a-InGaZnO4 at a low density of 4.75 g/cm³, Zn atom (bonded to 4 O; 3.26 Å from the defect) at an O vacancy (charge 0; the missing O was bonded to 2 In, 1 Ga and 1 Zn; nearest metals Ga at 2.0 Å, Zn at 2.5 Å, In at 2.6 Å, In at 2.9 Å and Zn at 3.3 Å) | r²SCAN (remark: such values missed their lab check; a learned potential made the glass) | nuclear quadrupole coupling constant C_Q of ⁶⁷Zn: 21.7 MHz | η_Q: 0.55
N2O on H-precovered Ru(0001) at one monolayer, H in fcc hollows, undissociated, 0.99 molecules/nm² | r2SCAN+rVV10 | d_min(O_ads···Ru_surf), nonbonded: 3.60 angstrom | largest change in N-O bond length on adsorption: 0.001 angstrom | largest N-N bond length change upon adsorption: 0.000 angstrom
clean (110) surface of tungsten, isopropoxodimethylaluminium adsorbed on a full inhibitor layer of acetic acid (bound by AcOH → C2H3O2* + ½ H2; 7.4 per nm²), in-plane cell area 1.48 nm², pressure of the gas 10 Pa | transition-state theory on rev-vdW-DF2//r2SCAN+rVV10 (remark: not checked against measurements; with estimated vibrations) | common logarithm of the fraction of sites occupied by the intact molecule at equilibrium at 250 °C, disregarding reactions: -3.4
O vacancy with 2 La in place of 2 Hf beside it near the interface of monoclinic HfO2(001) on amorphous SiO2, d = 0.7 Å from interface 1 into m-HfO2 | HSE06 (remark: one site in one model) | total spin moment in charge state -2: 0.00 Bohr magnetons
rupture by the aqueous OH⁻ anion of the silicon-silicon bond in the Si(OSiH3)3-SiH3 cluster used to model silicon covered by its native oxide, 3 extra explicit H2O, [etchant] = 1 M, associative pathway | ωB97M-V/SMD//B3LYP-D4 (remark: this method missed its lab check) | E_elec(RC) rel. to isolated reactants: -26.9 kJ/mol | E_elec rel. to isolated reactants (TS1, Si-O formation/H transfer): -25.7 kJ/mol | electronic energy change from the separated reactants to the first intermediate (adduct): -86.8 kJ/mol | ΔE‡_elec (separated reactants → TS2, Si–Si bond rupture): -53.1 kJ/mol | INT2 electronic energy relative to infinitely separated reactants (bond broken, new substituent on the central atom): -85.3 kJ/mol | electronic energy change from the separated reactants to transition state 3 (hydrogen transfer): -79.2 kJ/mol
diamond cubic Si (Fd-3m, no. 227), zinc–oxygen complex (Zn_Si–O_i), charge -1, spin 1/2, about Cs symmetry, nucleus: Si with 1 O at 1.63 Å, 2 Si at 2.32 Å and 1 Zn at 2.48 Å, with the most spin | PBEsol on HSE06 geometries | site spin magnetisation (Voronoi-cell integration): 0.196 electrons
gaseous ZnMeEt | PBE0-D3(BJ) | shortest Zn-C bond in the coordination sphere of the central atom: 1.928 angstrom | maximum centre–ligand Zn–C bond distance: 1.939 angstrom | IAO atomic charge at the Zn center: 1.16 e | QTAIM charge on the central Zn: 0.81 e
C49 TiSi2 (Cmcm), (010) top surface, current in that plane and perpendicular to [100], single crystal with fully diffuse surfaces | r2SCAN + a Boltzmann size-effect model (remark: not checked against measurements; its bulk resistivity comes from a calculation that missed its lab check) | square-wire resistivity at 295 K and 5 nm linewidth: 42.3 micro-ohm cm | square-wire resistivity at 295 K and 10 nm linewidth: 27.5 micro-ohm cm | square-wire resistivity at 295 K and 20 nm linewidth: 20.0 micro-ohm cm
octamethylcyclotetrasiloxane adsorbed on hydroxylated α-Al2O3(0001), with 15.3 bridging OH per nm², undissociated, 0.73 molecules/nm² | rev-vdW-DF2//r2SCAN+rVV10 (remark: not checked against measurements) | adsorbate binding energy E_b (more negative = stronger binding): -0.90 eV
NBr + O⁻ channel of DEA to gaseous BrNO | B2GP-PLYP-D3(BJ)//ωB97X-D3(BJ) (remark: not checked against measurements) | thermodynamic threshold energy at 0 K: 4.01 eV
unsupported 8-cation-layer HfO2 (-101) slab cleaved from the monoclinic P21/c phase, relaxed in-plane lattice parameters, as-cut surface areas, clean surfaces | one-shot HSE06 on r2SCAN+rVV10 orbitals and geometries (remark: not checked against measurements) | γ_surf (mean of both faces): 1.40 J/m2 | energy with respect to the bulk monoclinic (P21/c) phase: 379.4 meV per cation
H-covered Si(001)-2×1, with one Ge atom just under the site, reaction H* + H* → H2(g) (recombinative desorption) at the two atoms of one dimer (Si-H and Si-H), 2.36 nm² cell | transition-state theory on rev-vdW-DF2//r2SCAN+rVV10 (remark: r2SCAN+rVV10 missed its lab check on barriers) | log₁₀ of the first-order rate constant for barrier crossing at 400 °C, in s⁻¹: -4.9 | log₁₀ of the first-order rate constant for barrier crossing at 600 °C, in s⁻¹: -0.7 | log₁₀ of the first-order rate constant for barrier crossing at 800 °C, in s⁻¹: 2.0 | log₁₀ of the first-order rate constant for barrier crossing at 1000 °C, in s⁻¹: 3.8
amorphous SiO2 with 4.1 OH per nm², tetraisopropoxohafnium adsorbed on a full inhibitor layer of (dimethylamino)trimethylsilane (bound by SiMe3(NMe2) + H* → SiC3H9* + C2H7N; 2.8 per nm²), 1.45 nm² cell | transition-state theory on optB88-vdW//r2SCAN+rVV10 (remark: not checked against measurements; one patch of a glass that a learned potential made; the slab has a lower form; with estimated vibrations) | activation energy of non-dissociative desorption at 250 °C (Arrhenius): 1.07 eV | log10 of the rate coefficient for molecular desorption in s⁻¹ at 150 °C: 7.1 | log10 of the rate coefficient for molecular desorption in s⁻¹ at 250 °C: 9.6 | log10 of the rate coefficient for molecular desorption in s⁻¹ at 350 °C: 11.2
the gas-phase dissociation SiCl(SH) → SiCl + SH | r2SCAN-D4//ωB97X-D3(BJ) (remark: not checked against measurements) | bond dissociation energy D_0: 3.61 eV
formation of C2H4* and H* from C2H5* on the Mo/N-terminated β-Mo2N(001) slab | optB88-vdW//rev-vdW-DF2 (remark: the same calculation in rev-vdW-DF2 missed its lab check) | reaction barrier measured from the adsorbed reactant: 0.48 eV
Ta (Im-3m, no. 229), boron interstitial at a screw dislocation with Burgers vector b = 1/2⟨111⟩, b = 1/2⟨111⟩, line direction ⟨111⟩, defect spacing of 8.5 Å along the line | PBEsol | shortest interatomic distance to B in the bulk crystal: 2.09 angstrom | Lowdin charge of B, bulk: -0.80 e
bare (100) face of TiN, F atom (bonded to W, and to Ti of the surface; one of 4 alike) of intact adsorbed WF6, areal coverage of 0.86 per square nanometer | RPBE ΔSCF on r2SCAN+rVV10 geometries (remark: not checked against measurements) | ΔBE(F 1s) vs. F bonded to W in WF6(g) (adsorbate-free surface work function Φ added): -5.79 eV
the gas-phase dissociative ionization e⁻ + SnF(NH2)2 → Sn(NH2)2 + F⁺ + 2 e⁻ | B2GP-PLYP-D3(BJ)//ωB97X-D3(BJ) (remark: not checked against measurements) | thermodynamic threshold energy at 0 K: 20.42 eV
surface-bound CCCCC on aluminum-terminated RuAl(100) | r2SCAN+rVV10//rev-vdW-DF2 (remark: the same calculation in rev-vdW-DF2 missed its lab check) | formation energy with CH4(g) and H2(g) as reference states: 10.65 eV
near-interface Ga dangling bond with three N back-bonds at Si3N4 on both polar faces of Al0.25Ga0.75N, 0.6 Å into the Al0.25Ga0.75N from interface 1, the metal face, (0001), of Al0.25Ga0.75N against Si3N4, total charge +1, reaction: Ga-H + H on an anion → bare Ga + H2 | HSE06 (remark: one path at one site in one model; not checked against measurements) | barrier for the forward reaction: 1.35 eV | reverse reaction barrier: 0.40 eV | energy change of the reaction (products minus reactants): 0.94 eV
WF6 + BCl3 → WClF5 + BCl2F (gas-phase ligand exchange) | ωB97M-V//ωB97X-D3(BJ) (remark: not checked against measurements) | ΔH_rxn at 298 K: -18.9 kJ/mol | Δ_rG(100 °C, 1 bar): -27.5 kJ/mol | Δ_rG(200 °C, 1 bar): -29.7 kJ/mol | Δ_rG(300 °C, 1 bar): -31.9 kJ/mol | Δ_rG(400 °C, 1 bar): -34.0 kJ/mol
GaN (wurtzite), Zn content 12.5% and Sn content 12.5% of cation sites, relaxed lattice parameters and positions (zero stress), one Ga36Zn6Sn6N48 SQS, no configurational averaging | PBEsol (remark: not checked against measurements; the gap is narrow, which makes responses unsure) | longitudinal bulk acoustic wave velocity along the c axis, open circuit: 7.38 km/s
gas-phase dissociation P(NMe2) → P + NMe2 | ωB97M-V//ωB97X-D3(BJ) (remark: not checked against measurements) | bond dissociation energy D_0: 3.00 eV
gas-phase reaction Ti(NMe2) → Ti + NMe2 | r2SCAN-D4//PBE0-D3(BJ) (remark: not checked against measurements; a ground state's spin is unsure) | BDE at 298 K: 329.0 kJ/mol